Simulation summary

With PET-MAD-S 1.6+D3(BJ) (machine-learned potential), we obtain for YGaAlN3 [P3m1] a mean atomic volume of 11 Å³ per atom. With optB88-vdW, we obtain for Mg₂AgAu [Fm-3m, No. 225] an electronic DOS in a window of about ±0.2 eV centered on the Fermi energy of 0.259 states/eV per atom and a mean Fermi velocity ⟨v_F⟩ of 13.38 10⁵ m/s. With HSE06@PBE, we obtain for LiNbO3 [C2/m] a calculated lowest direct band-gap energy E_dir of 5.701 eV. Experimentally, LiNbO3 (R3c) has a smallest direct gap of 3.9 eV (single crystal, 298 K, direct transition). With PET-MAD-S 1.6 (machine-learned potential), we obtain for Nb₂VCN₂ [P3m1, No. 156] a c44 of 164.3 GPa, a polycrystalline Poisson's ratio ν (Hill average) of 0.207, a longitudinal wave velocity of the polycrystalline aggregate of 8.419 km/s, a v_t (polycrystal) of 5.119 km/s and a Debye characteristic temperature from elastic data of 772.3 K. Calculations on ordered Ge₂.₅Si₀.₅N₄ [Pm, No. 6] (+2% uniaxial strain along [001], other dimensions held) with GGA-PBE yield a calculated band-gap energy of 2.0 eV. With GGA-PBE, we obtain for CuCaF₄ [I4/mcm, No. 140] a magnetization M of 0.2 μB per atom. With GGA-PBE, we obtain for CrWO₆ [P4/nmm, No. 129] (on the lattice of WMoO6) (remark: doubtful) a calculated band-gap energy of 0.0 eV. Calculations on ZnCuS₂ [Pmc2₁, No. 26] with GGA-PBE yield a mean atomic volume of 19 Å³ per atom. Calculations on Zr₂YNaO₆ [Amm2, No. 38] (started as Amm2) with revPBE yield a calculated lowest direct band-gap energy E_dir of 4.063 eV. With GGA-PBE, we obtain for In₈SeSTe₆ [Cmm2, No. 35] (+1% uniaxial strain along [001]) a mean atomic volume of 33 Å³ per atom. Calculations on WTi₃Si₈ [Amm2, No. 38] with GGA-PBEsol yield a mean atomic volume of 14 Å³ per atom. Calculations on BN [P-6m2, No. 187] (+1% biaxial strain in the (0001) plane) with rev-vdW-DF2 yield a lowest ω_opt(Γ) (< 0 if imaginary) of 52.40 cm⁻¹.